Calculated properties

Compound & System & Method & Remark & Result \\
\hline
H2 on Si(100)-(2×1) with each dimer atom capped by a single H & coverage 0.85 per nm², intact & RPBE-D3//r2SCAN+rVV10 & not checked against measurements & adsorption energy E_ads (negative = exothermic) -0.06 eV \\
Mo(CO)6 adsorbed on hydroxylated monoclinic HfO2(-111) with 2.3 × 10¹⁴ terminal and 2.3 × 10¹⁴ bridging OH per cm² & coverage 0.76 per nm², intact & RPBE-D3//r2SCAN+rVV10 & not checked against measurements; a bond of the surface opens & adsorption energy E_ads (negative = exothermic) -0.38 eV \\
H2(ads) on Rh(111) precovered with cyclopentadienyl (Cp) groups at 1.3 per nm² & 1.57 nm² cell & r2SCAN+rVV10//rev-vdW-DF2 & the same calculation in rev-vdW-DF2 missed its lab check on clean surfaces; it may split as it lands; the slab's lower magnetic state isn't used & E_ads (negative if bound) -0.59 eV \\
ReF6 adsorbed on hydroxylated α-cristobalite SiO2(101) with 4.9 single Si–OH groups per nm² & coverage 0.61 per nm², intact & ωB97M-V//r2SCAN+rVV10 & the same calculation in r2SCAN+rVV10 missed its lab check & adsorption energy E_ads (negative = exothermic) -0.37 eV \\
SiH3 adsorbed on bare NiSi(010), in the setting Pnma, whose b is the shortest axis & coverage 0.89 per nm², intact & r2SCAN+rVV10 & not checked against measurements; the thin slab distorts; the surface is metastable, as it has a lower form; at best metastable, as a reacted form is lower in r2SCAN+rVV10 & adsorption energy E_ads (negative = exothermic) -2.74 eV \\
CH3 adsorbed on Ru(0001) precovered with 1.9 (EtCp) per nm² & 1.59 nm² cell & optB88-vdW//rev-vdW-DF2 & the same calculation in rev-vdW-DF2 missed its lab check on clean surfaces & E_ads (negative if bound) -2.13 eV \\
CHF3 adsorbate on NH2/NH-terminated β-Si3N4(0001) (6.0 NH2 nm⁻², 6.0 NH nm⁻²) & coverage 0.67 per nm², intact & rev-vdW-DF2//r2SCAN+rVV10 & not checked against measurements & adsorption energy E_ads (negative = exothermic) -0.37 eV \\
SiH2Cl2 on Ge(100)-(2×1) with each dimer atom capped by a single Cl & coverage 0.78 per nm², intact & r2SCAN+rVV10 & not checked against measurements & adsorption energy E_ads (negative = exothermic) -0.25 eV \\
AlMe3 adsorbed on bare α-Al2O3(1-102) & coverage 0.82 per nm², intact & HSE06-D3//r2SCAN+rVV10 & not checked against measurements; counts from the monomer, though the vapour can be largely dimers & adsorption energy E_ads (negative = exothermic) -2.78 eV \\
HCOOH on the (110) surface of molybdenum precovered with 5.3 chlorine atoms per nm² & 1.12 nm² cell & rev-vdW-DF2 & this method missed its lab check on clean surfaces; the layer rearranges into a higher form than its reference, and a lower one may exist & E_ads (negative if bound) -1.03 eV; change in E_ads with respect to the pristine surface (positive = less strongly bound) 0.67 eV \\
Al(CH3)3 adsorbate on the Al termination of θ-CuAl2(001) with an existing adlayer of 4.1 CH3 per nm² & 1.46 nm² cell & RPBE//rev-vdW-DF2 & the same calculation in rev-vdW-DF2 missed its lab check on clean surfaces; the surface itself rearranges & E_ads (negative if bound) 0.09 eV; change in E_ads with respect to the pristine surface (positive = less strongly bound) 0.30 eV \\